Crystal	System	Method	Remark	Surface-normal component of the infrared intensity per cell [km/mol]
β-Si3N4(0001) with NH2 and NH coverages of 6.0 and 6.0 nm⁻²	band of the C-O stretch of CO bonded to Mo (the lower in wavenumber of 2 such; 4 modes per cell) at the reacting site after the step Mo(CO)6 → Mo(CO)5* + CO, 1.5 nm² supercell	r2SCAN+rVV10	not checked against measurements; the product may have lower forms	640
Si(001)-(2×1) surface terminated with hydrogen except at the reaction site	band of the antisymmetric deformation of SiH3 bonded to Ge (4 modes per cell) at the reacting site after the step Si2H6(g) → SiH3* + SiH3* (at neighbouring atoms of two dimers in one row (bare Ge and bare Ge)), 2.4 nm² supercell	rev-vdW-DF2	not checked against measurements; the product may have lower forms	7.4
otherwise H-saturated Ge(110) surface	band of the Ge-H stretch of GeH bonded to three Ge (one mode per cell) at the reacting site before the step SiH2Cl2(g) → SiHCl2* + H* (at two bonded surface atoms (bare Ge and bare Ge)), 1.4 nm² supercell	rev-vdW-DF2	not checked against measurements	14
amorphous SiO2 with 4.1 Si-CH3 per nm²	band of the symmetric C-H stretch of CH3 bonded to Si (6 modes per cell), 1.5 nm² supercell	rev-vdW-DF2	not checked against measurements; one small patch, and a learned potential made the glass	6.7
hydroxylated m-HfO2(-111) with 2.3 terminal and 2.3 bridging OH groups per nm²	band of the O-H stretch of OH bonded to Hf (one mode per cell) at the reacting site after the step Mo(CO)6 → Mo(CO)5* + CO, 1.3 nm² supercell	rev-vdW-DF2	not checked against measurements; the product may have lower forms	8.0